Mg6Y2Zr (P6/mmm), (11-20) slab, 8.9 Å thick layer; r2SCAN; surface energy: 1.0 J/m²
In8PAs7 (Cm), Sb substituting for As (site 4 of 7), 1 in 21; N12 (remark: doubtful: it includes the strain energy of another functional's geometry); substitution energy: 0.4 eV
MgSc2Ge2 (P4/mbm); PBEsol (remark: without LO-TO splitting); highest zone-center phonon frequency: 296 cm⁻¹
TaW3Mo4 (Pmmm), neutral Mo vacancy (next to 8 W), 32-atom cell; r2SCAN+SOC; density of states within about 0.4 eV of the Fermi level: 0.474 states/eV per atom
YScAu2Ge2 (P3m1), (11-20) slab, 6.5 Å thick layer; PET-MAD-S 1.6 (machine-learned potential); surface energy: 1.4 J/m²
TaAlB (Cmcm), (001) slab, 4.6 Å thick layer; r2SCAN; mean distance to the nearest neighbour: 2.194 Å; distance between the film's outermost nuclei: 3.086 Å; shortest distance between two atoms: 1.744 Å
Cs2TlMnCl6 (Fm-3m), (110) slab, 7.5 Å thick layer; r2SCAN+SOC; electron affinity: 5.6 eV
rubidium hexachlorotellurate(IV) (I4/m), In_Te center, site fraction 1/4; r2SCAN; lattice constant a: 7.222 Å; lattice constant c: 10.27 Å; mean distance from the doped site to its 6 nearest neighbours: 2.527 Å; change in volume per atom: -1.859 %
Ru3Co2Ni (P3m1), (11-20) surface, 3.9 Å film; PBEsol+DMFT; largest lasting moment of a d shell in the paramagnet: 1.488 μB; largest instantaneous moment of a d shell: 1.835 μB; mass enhancement of the quasiparticles: 3.198
BaAu2SnSb (I-4m2); PET-OMAD-S (machine-learned potential) (remark: without LO-TO splitting); highest zone-center phonon frequency: 131 cm⁻¹
Sr2Zn4GaSn3 (P-4m2); PBEsol; density of states within about 0.4 eV of the Fermi level: 0.276 states/eV per atom
ScW2Fe9 (R-3m); v2-sregTM; density of states within about 0.4 eV of the Fermi level: 1.052 states/eV per atom; spin polarisation near the Fermi level: -0.89 %; largest spin moment on one atom: 2.031 μB